First-principles data

Task: estimate the HSE06 result for the C_O–Ge_Zr complex in monoclinic O2Zr (charge +1, spin 1/2, on the O site with 4 Zr at a mean 2.21 Å, about C1 symmetry, nucleus: Zr with 7 O at 2.02 to 2.33 Å, 3.24 Å from the atom with the most spin) (remark: this charge is never the stable one; the isotropic part lacks core polarization).
Answer: anisotropic component (A∥ − A_iso)/2 of the ⁹¹Zr hyperfine tensor -1.42 MHz

Task: estimate the r2SCAN on HSE06 geometries result for Si on Hf's site next to a vacancy of O in HfZrO4 (space group Pc) (polar orthorhombic phase, Hf and Zr in alternate (001) planes, charge -1, spin 1/2, on the O site with 2 Hf and 1 Zr at a mean 2.11 Å, about C1 symmetry, nucleus: Zr with 7 O at 2.09 to 2.29 Å, 3.12 Å from the atom with the most spin) (remark: the isotropic part lacks core polarization; in a test radical the isotropic part was over 25% off the all-electron value).
Answer: anisotropic component (A∥ − A_iso)/2 of the ⁹¹Zr hyperfine tensor -3.99 MHz